Simulation summary

formula & symmetry & case & theory & remark & result \\
\hline
a-InGaZnO (In:Ga:Zn = 1:2:1) & - & Ga atom (bonded to 4 O; 3.11 Å from the defect) at interstitial H (charge -1; as H on metal; nearest metals Zn at 1.7 Å, In at 2.0 Å, In at 2.6 Å, Zn at 3.0 Å and Ga at 3.1 Å) & r²SCAN & not checked against measurements; a learned potential made the glass; usually not the lowest form at this charge; without the cell's charged background, about 0.2 eV higher per unit of positive charge; with the core hole its sign may differ & initial-state contribution to the Ga 1s binding energy shift from the average over Ga atoms in the defect-free film -0.46 eV; Ga 1s binding energy shift in the initial-state approximation, relative to the same atom without the defect -0.03 eV \\
amorphous In-Ga-Zn oxide (In:Ga:Zn = 1:1:4) & - & O atom (bonded to 1 Ga and 3 Zn; 3.28 Å from the defect) at an O vacancy (charge 0; the missing O was bonded to 1 In and 3 Zn; nearest metals Zn at 1.5 Å, Zn at 1.7 Å, Zn at 1.8 Å, In at 2.3 Å and Zn at 3.3 Å) & r²SCAN & such values missed their lab check; a learned potential made the glass & ¹⁷O NMR quadrupolar coupling parameter C_Q -2.92 MHz; asymmetry η$_Q$ of the quadrupole coupling tensor 0.84 \\
the aqueous oxidation of the Si-Si bond of SiH2(SiH3)-SiH3 (a cluster model of silicon) by H2O2 & - & 3 further explicit waters, etchant at 1 mol/L, a second alternative to the lowest path found, one-step oxidation & r2SCAN-D4/SMD//B3LYP-D4 & this method missed its lab check & Gibbs free energy barrier at 25 °C (largest rise from the reactants or any preceding minimum) 87.6 kJ mol⁻¹ \\
interstitial H at the metastable form of the coincidence interface of Si-terminated NiSi2(111) with N-terminated TiN(111) & - & one solute per 0.88 nm² of interface, lattice-matched at 7:12 surface cells with a 10.9° twist, mismatch strain of -2.8% and -2.8% taken up by TiN & RPBE & the same calculation in r2SCAN missed its lab check; an idealized interface, with no sites tried inside the TiN; the clean interface may be only metastable; the conductor would break within itself first; the fracture surfaces are metastable & solute-induced change in the work of separation per solute atom in the Rice-Wang model, solute on the TiN side after fracture (negative = embrittling) -1.31 eV \\
low-density non-crystalline InGaZnO$_4$ (mass density 5.24 g/cm³) & - & Zn atom (neighbours O at 1.94 and 2.00 Å; H at 1.55 Å; nearest metal In at 2.93 Å; 1.55 Å from the defect) at an O vacancy holding one H (charge 0; as H on metal; the missing O was bonded to 1 In, 1 Ga and 1 Zn; nearest metals Zn at 2.1 Å, Ga at 2.2 Å, In at 2.3 Å, Zn at 2.8 Å and In at 3.0 Å) & r²SCAN & a learned potential made the glass; this form is never the stable one in HSE06 & N$_s$↑ − N$_s$↓ in the atom's PAW sphere -0.002 electrons; α minus β p-electron population in the atom's PAW sphere 0.006 electrons; d spin density integrated over the atom's PAW sphere 0.007 electrons \\
BHOC(CH$_3$)(CHC(CH$_3$)(O)) on Mo(321) & - & - & r2SCAN+rVV10//rev-vdW-DF2 & the same calculation in rev-vdW-DF2 missed its lab check & formation energy relative to BH$_3$(g), H$_2$O(g), CH$_4$(g) and H$_2$(g) 0.44 eV \\
Ru & P6$_3$/mmc & Cu impurity on the (0001) surface, Cu substituting for a step-edge Ru atom at the close-packed A step (square microfacet), one per 8.1 Å of step, unreconstructed vicinal (01$\bar{1}$9) surface, alternating A and B steps, mean terrace width 10.5 Å & GGA-PBEsol & converged only to about 0.04 eV & ΔΦ relative to the clean surface 0.01 eV \\
cyclo[CCHCHCHCHCH] adsorbed on Si-terminated tetragonal MoSi2(112) precovered with 16.9 Si per nm² & - & simulation cell of 1.24 nm² in the surface plane & optB88-vdW//rev-vdW-DF2 & the same calculation in rev-vdW-DF2 missed its lab check on clean surfaces; the surface itself rearranges; the layer rearranges into a lower form than its reference; the layer has a lower arrangement that the search missed & formation energy ΔE$_f$ with respect to gaseous CH$_4$ and H$_2$ 5.37 eV; weakening of adsorption relative to the clean surface (positive if weaker) -0.17 eV \\